{"compound": "AlTiNbO6", "space_group": "P42nm", "method": "GGA-PBEsol", "mean electron effective mass [electron masses]": 1.24}
{"compound": "strontium gold sulfide SrAu2S4", "space_group": "I41/a, tetragonal", "method": "GGA-PBEsol", "mean electron effective mass [electron masses]": 0.99}
{"compound": "SnSi3O8", "space_group": "Pmm2, orthorhombic", "system": "under uniaxial strain of +2% in the [001] direction, other dimensions fixed", "method": "GGA-PBE", "mean electron effective mass [electron masses]": 0.31}
{"compound": "CdMg3S2Se2", "space_group": "P3m1, trigonal", "method": "GGA-PBE", "mean electron effective mass [electron masses]": 0.20}
{"compound": "Sn3GeS8", "system": "two-dimensional crystal, uniaxial Δa/a_0 = +3% at fixed transverse dimensions, with a the shortest lattice vector", "method": "GGA-PBEsol", "mean electron effective mass [electron masses]": 0.41}
{"compound": "scandium indium gallium oxide ScInGa2O6", "space_group": "R3, rhombohedral", "method": "GGA-PBE", "mean electron effective mass [electron masses]": 0.29}
{"compound": "tetragonal thallium indium ditelluride", "space_group": "I4/mcm, tetragonal", "system": "strained +1.5% in shear between [100] and [001]", "method": "GGA-PBEsol", "mean electron effective mass [electron masses]": 0.17}
{"compound": "Al3N2P", "space_group": "Amm2, orthorhombic", "method": "r2SCAN+rVV10", "mean electron effective mass [electron masses]": 0.25}
{"compound": "indium scandium oxide InScO3", "space_group": "R32, rhombohedral", "method": "RPBE", "mean electron effective mass [electron masses]": 0.37}
{"compound": "HfO2", "space_group": "Pca21", "system": "+2.4% biaxial strain in the (010) plane", "method": "LDA", "remark": "doubtful", "mean electron effective mass [electron masses]": 1.33}
{"compound": "Sb2SSeI2", "system": "sheet, -3% biaxial strain in its plane", "method": "PBEsol+D3(BJ)", "mean electron effective mass [electron masses]": 0.57}
{"compound": "mercury zinc selenide HgZn5Se6", "space_group": "Pm, monoclinic", "system": "(001) plane strained biaxially by +2%", "method": "GGA-PBEsol", "mean electron effective mass [electron masses]": 0.06}
{"compound": "CdZnSSe", "space_group": "P3m1, trigonal", "method": "LDA", "mean electron effective mass [electron masses]": 0.08}
{"compound": "alpha-cesium lead bromide", "method": "r2SCAN+D3(BJ)", "mean electron effective mass [electron masses]": 0.22}
{"compound": "gallium aluminum phosphide Ga3AlP4", "space_group": "P3m1, trigonal", "system": "uniaxial strain ε = -1% along [0001]", "method": "LDA", "remark": "doubtful", "mean electron effective mass [electron masses]": 0.17}
{"compound": "Pb2TiSiO6", "space_group": "Fm-3m", "method": "GGA-PBEsol", "remark": "doubtful", "mean electron effective mass [electron masses]": 1.61}
{"compound": "Sc2O3", "space_group": "R-3c", "system": "at 2 GPa", "method": "GGA-PBEsol", "mean electron effective mass [electron masses]": 1.58}
{"compound": "Pb2SO5", "space_group": "C2/m", "system": "-2% uniaxial strain along [010]", "method": "GGA-PBE", "mean electron effective mass [electron masses]": 0.58}
{"compound": "strontium hafnium titanium oxide Sr2HfTiO6", "space_group": "P4/mmm, tetragonal", "method": "r²SCAN", "remark": "doubtful", "mean electron effective mass [electron masses]": 0.71}
{"compound": "sodium metasilicate", "space_group": "Cmc21, orthorhombic", "system": "ε_biax = +2.4% in the (010) plane, all other strains zero", "method": "GGA-PBEsol", "mean electron effective mass [electron masses]": 0.46}
{"compound": "GeSiO4", "space_group": "I41md, tetragonal", "system": "at the lattice parameters of SnSiO4", "method": "SCAN", "mean electron effective mass [electron masses]": 0.21}
{"compound": "Ge5STe4", "space_group": "Cm, monoclinic", "method": "GLLB-SC", "mean electron effective mass [electron masses]": 0.25}
{"compound": "magnesium cadmium zinc oxide Mg6CdZnO8", "space_group": "C2/m, monoclinic", "system": "uniaxial strain ε = +2.25% along [100]", "method": "vdW-DF", "mean electron effective mass [electron masses]": 0.33}
{"compound": "CuAu-I AlInAs2", "system": "uniaxial strain ε = -0.8% along [110]", "method": "GGA-PBEsol", "mean electron effective mass [electron masses]": 0.05}
{"compound": "tungsten trioxide", "space_group": "Cmcm, orthorhombic", "experiment": "WO3 (P21/c): electron mass = 0.9 m_e (298 K, approximate value)", "method": "PBE+D3(BJ)", "remark": "doubtful", "mean electron effective mass [electron masses]": 0.29}
{"compound": "aluminum nitride", "system": "uniaxial strain ε = +1% along [11-20]", "method": "GGA-PBE", "mean electron effective mass [electron masses]": 0.30}
{"compound": "CdZnTe2", "space_group": "P3m1", "method": "rev-vdW-DF2", "mean electron effective mass [electron masses]": 0.05}
{"compound": "scandium indium nitride Sc5In2N7", "space_group": "I4/mmm, tetragonal", "system": "(110) plane strained biaxially by -1%", "method": "r²SCAN", "mean electron effective mass [electron masses]": 0.29}
{"compound": "KCuCl2", "space_group": "P4/mmm", "method": "AM05", "mean electron effective mass [electron masses]": 0.32}
{"compound": "Si8CGe7", "space_group": "C2", "system": "+1.5% biaxial strain in the (001) plane, other dimensions held", "method": "GGA-PBEsol", "remark": "doubtful: the gap is so narrow that the bands may be inverted", "mean electron effective mass [electron masses]": 0.28}
{"compound": "gallium aluminum arsenide Ga2AlAs3", "space_group": "R3, rhombohedral", "method": "GGA-PBE", "mean electron effective mass [electron masses]": 0.04}
{"compound": "indium gallium phosphide InGa2P3", "space_group": "Cm, monoclinic", "system": "uniaxial strain ε = +2.25% along [100]", "method": "GGA-PBEsol", "mean electron effective mass [electron masses]": 0.10}